[r2SCAN meta-GGA] amorphous In-Ga-O with In:Ga = 3:1, O atom (bonded to 3 In; 3.06 Å from the defect) at interstitial H (charge -1; as a hydroxyl; nearest metals In at 2.6 Å, In at 2.6 Å, In at 3.2 Å, Ga at 3.2 Å and In at 3.3 Å) (remark: not checked against measurements; a learned potential made the glass; it may ionize in a larger cell; metals trap two of the electrons, and in HSE06 such forms are almost never as stable as charge +1; without the cell's charged background, about 0.2 eV higher per unit of positive charge; with the core hole its sign may differ): O 1s BE shift (initial state only) vs. mean O BE of the defect-free film = -0.49 eV, initial-state O 1s core-level shift (CLS) from the same atom's binding energy in the pristine structure = -0.07 eV
[GGA-PBEsol] diffusion of the interstitial H along the Σ5 (310)[001] symmetric tilt grain boundary in CsCl-type RhAl (remark: not checked against measurements): segregation energy referenced to the identical defect in bulk RhAl (negative values favor segregation) = -1.42 eV
[RPBE on r2SCAN geometries] TiN (Fm-3m), Au on N's site, rich limits set by the pure elements or spontaneous vacancies, ignoring other compounds (remark: not checked against measurements): E_sol(Au), Ti-rich, μ_Au = E_bulk(Au) = 5.24 eV, E_sol(Au), N-rich, μ_Au = E_bulk(Au) = 7.01 eV
[HSE06 hybrid DFT] wz-ZnO:Na,B with 4.17% Na and 4.17% B as percentages of all cation sites, σ = 0, single SQS configuration, Zn₄₄Na₂B₂O₄₈ (remark: not checked against measurements): ε11^S (static, ⊥ c) = 8.61, static dielectric constant along c at fixed strain = 9.13
[r2SCAN ΔSCF] beta-Ga2O3 (C2/m), N on O's site next to interstitial Ga, charge +2, on the Ga site with 4 O at 1.84 to 1.87 Å and the O site with 3 Ga at 1.84 to 1.94 Å, atom: N with 4 Ga at 1.81 to 1.98 Å, part of the defect (remark: such values missed their lab check): N 1s XPS chemical shift vs. N on the O site (q = -1) = 2.08 eV, initial-state contribution to the N 1s core-level shift relative to substitutional N on the O site in charge state -1 = 2.03 eV, N 1s XPS shift due to final-state effects (referenced to nitrogen substituting for oxygen in the -1 charge state) = 0.05 eV
[r2SCAN+rVV10] rearranged form of bare C54-TiSi2(001), after adsorbing 15.3 H per nm², reaction H(g) → H(surface), in-plane supercell area: 1.57 nm2 (remark: not checked against measurements; a rebuilt layer, which a real surface needn't reach): mean reaction energy between zero coverage and this coverage = -2.52 eV
[transition-state theory on HSE06-D3(BJ)//r2SCAN+rVV10] Si₀.₅Ge₀.₅(100) 2×1 with a single H bonded to each dimer atom, etch step (*Si)2(*SiH)GeH + HF(g) → (*Si)2GeHF + *SiH2 (HF breaking the Ge-Si dimer bond), four-coordinate germanium site, initial bond distances 1.54 Å to hydrogen and 2.40, 2.41 and 2.44 Å to silicon, 1.22 nm² cell (remark: r2SCAN+rVV10 missed its lab check on barriers; one random arrangement of the alloy): log10(rate/s⁻¹) per free site, from the gas at 1 Torr and 25 °C = -20.9, log10(rate/s⁻¹) per free site, from the gas at 1 Torr and 250 °C = -10.4, log10(rate/s⁻¹) per free site, from the gas at 1 Torr and 600 °C = -4.8, log10(k/s⁻¹) from the adsorbed state at 25 °C = -13.9
[HSE06 hybrid DFT] BN (F4̄3m, #216), Hᵢ defect, charge 0, spin 1/2, about C3v symmetry, nucleus: B with 1 H at 1.31 Å and 3 N at 1.51 Å, with the most spin (remark: in a test radical the isotropic part was over 25% off the all-electron value): a_iso(¹¹B) = 62.3 MHz, b(¹¹B) (A∥ = a + 2b) = 47.9 MHz
[LAK on r2SCAN geometries] amorphous multicomponent oxide with In, Ga and Zn cations in a mole ratio of 1:4:1, O atom (bonded to 3 Ga; 2.75 Å from the defect) at an O vacancy (charge +2; the missing O was bonded to 1 In and 2 Ga; nearest metals Ga at 2.1 Å, Ga at 2.3 Å, Ga at 2.5 Å, In at 2.9 Å and Ga at 2.9 Å) (remark: such values missed their lab check; a learned potential made the glass): C_Q(¹⁷O) = 5.46 MHz
[r2SCAN+rVV10] clean Mo(110), reaction C2H3O* + H2O → C2H4O + OH* at a full inhibitor layer of acetic acid (bound by AcOH → C2H3O* + O* + ½ H2; 3.9 per nm²), 1.54 nm² periodic slab model (remark: this method missed its lab check on layers' densities and losses): activation barrier from the adsorbed state = 0.78 eV, transition-state energy referenced to the reactants at infinite separation = 0.26 eV, ΔE_rxn (separated reactants → adsorbed products) = -0.56 eV, reaction energy from the separated reactants to the separated products = 0.77 eV, ΔE_rxn (separated reactants → separated products, surface annealed) = 0.13 eV, energy required to desorb the gaseous product = 1.33 eV
[r2SCAN on r2SCAN+rVV10 geometries] a-TiO₂, reaction Ti-O + HF → Ti-F + H-O of one molecule with one Ti-O bond, for cleavage of one 1.88 Å bond selected for a low transition-state energy, where the attacked Ti has 6 O neighbors and the departing O has 3 Ti neighbors, with angles of 94° and 131° to the bond at that O (remark: the same calculation in r2SCAN+rVV10 missed its lab check on reaction energies; a learned potential made the glass; other bonds change too; the search is unsure in glasses with a metal; the attacked bond doesn't fully break): energy of the product minus that of the free molecule plus the empty glass = -0.29 eV
[HSE06 hybrid DFT] HfO2 (Pca21), Si on Hf's site, charge -1, spin 1/2, about C1 symmetry, nucleus: O with 3 Hf at 2.06 to 2.12 Å, 2.79 Å from the atom with the most spin (remark: the electron may be partly the host's own): oxygen-17 hyperfine interaction tensor eigenvalue closest to zero = -20.6 MHz, ¹⁷O A-tensor eigenvalue of intermediate magnitude = -20.6 MHz, ¹⁷O principal hyperfine coupling constant (largest in magnitude) = -31.3 MHz, core spin-polarisation contribution to A_iso(¹⁷O) = 2.27 MHz
[r2SCAN meta-GGA] oxygen at the coincidence-lattice interface between the (111) face of Cu and the (0001) face of Ru, lowest-energy interstitial site, 1 solute atom per 0.72 nm², 13:12 surface-cell match, 16.1° rotation, Ru strains of -2.7% and -2.7% (remark: not checked against measurements; an idealized interface, with no sites tried inside the Ru): energy of the segregated solute minus that of the solute on an interstitial site in bulk Cu = -0.81 eV
[LAK on r2SCAN geometries] amorphous In-Zn-O with In:Zn = 5:1, O atom (bonded to 4 In; 3.10 Å from the defect) at interstitial H (charge -1; as a hydroxyl; nearest metals In at 2.5 Å, In at 2.6 Å, In at 2.6 Å, In at 2.7 Å and In at 3.0 Å) (remark: such values missed their lab check; a learned potential made the glass; it may ionize in a larger cell; metals trap two of the electrons, and in HSE06 such forms are almost never as stable as charge +1; includes a lasting rearrangement of the glass): C_Q(¹⁷O) = -3.12 MHz
[ωB97M-V//ωB97X-D3(BJ)] gas-phase dissociative electron attachment e⁻ + BCl(NEt2) → BCl⁻ + NEt2 (remark: not checked against measurements): 0 K thermochemical threshold energy = 3.65 eV
[scalar-relativistic PBE0] Ru + Os system (two neutral atoms in free space), lowest electronic state found, classical scattering, repulsive part of the potential, vs. center-of-mass energy (remark: not checked against measurements): diffusion cross-section Q⁽¹⁾ at E = 100 eV = 4.76 Å², diffusion cross-section Q⁽¹⁾ at E = 300 eV = 3.28 Å², diffusion cross-section Q⁽¹⁾ at E = 1000 eV = 1.97 Å², diffusion cross-section Q⁽¹⁾ at E = 3000 eV = 1.12 Å²
[HSE06 on r2SCAN geometries] amorphous multicomponent oxide with In, Ga and Zn cations in a mole ratio of 2:1:2, Ga atom (bonded to 4 O; to 5 O without the defect; 1.97 Å from the defect) at an O vacancy (charge +2; the missing O was bonded to 2 In, 1 Ga and 1 Zn; nearest metals Zn at 1.9 Å, Ga at 2.0 Å, In at 2.4 Å, In at 2.6 Å and Ga at 3.3 Å) (remark: such values missed their lab check; a learned potential made the glass): ⁷¹Ga quadrupole coupling C_Q (eQV_zz/h) = 20.3 MHz
[rev-vdW-DF2] the reaction CFCOH* → CFCO* + H* on Ru(0001) (remark: not checked against measurements): ΔE_rxn (species adsorbed separately) = -0.26 eV
[PBE0-D3(BJ)//ωB97X-D3(BJ)] gas-phase DEA reaction InCl(AsH₃) + e⁻ → In(AsH₃)⁻ + Cl (remark: not checked against measurements): 0 K thermochemical threshold energy = 3.93 eV
[PBE0-D3(BJ)//ωB97X-D3(BJ)] the gas-phase dissociative ionization e⁻ + GeCl2(OEt) → GeCl2 + OEt⁺ (rearranged) + 2 e⁻ (remark: not checked against measurements): 0 K thermochemical threshold energy = 8.02 eV
[RPBE//rev-vdW-DF2] CH₃N(CH₂)CH₂CH(CH₃)O/Ni(111) adsorption system (remark: the same calculation in rev-vdW-DF2 missed its lab check): formation energy w.r.t. CH₄(g) + NH₃(g) + H₂O(g) + H₂(g) = 6.64 eV
[PBEsol (partly with r2SCAN force constants) + T-matrix and Boltzmann transport] zincblende BP, Sn_{B} defect, defect charge +1, carrier-phonon scattering not included (remark: the same calculation in r2SCAN missed its lab check on dopants that give free carriers; from a small supercell, whose images affect the defect strongly): κph (T = 300 K, n_def = 1 × 10¹⁷ cm⁻³) = 488 W/m·K, κL at 300 K with 1 × 10¹⁸ defects/cm³ = 448 W/m·K, phonon contribution to the thermal conductivity at 300 K with 1 × 10¹⁹ defects per cm³ = 328 W/m·K, 300 K lattice thermal conductivity at a defect density of 1E20 cm-3 = 141 W/m·K, phonon heat conductivity for 1 × 10²¹ defects per cubic centimeter at 300 K = 40.0 W/m·K
[ωB97M-V//ωB97X-D3(BJ)] gas-phase ligand exchange Ru(C2H5)Cp(CO)2 + AlH3 → RuHCp(CO)2 + AlH2(C2H5) (remark: not checked against measurements): molar reaction enthalpy ΔrH at T = 298 K = -60.3 kJ mol⁻¹, ΔrG(100 °C, 1 bar) = -73.4 kJ mol⁻¹, ΔrG(200 °C, 1 bar) = -77.0 kJ mol⁻¹, ΔrG(300 °C, 1 bar) = -80.5 kJ mol⁻¹, ΔrG(400 °C, 1 bar) = -84.1 kJ mol⁻¹
[ωB97M-V//ωB97X-D3(BJ)] gas-phase dissociation InMeEt⁻ → InMe + C2H5⁻ (remark: not checked against measurements): fragmentation energy at 0 K = 2.38 eV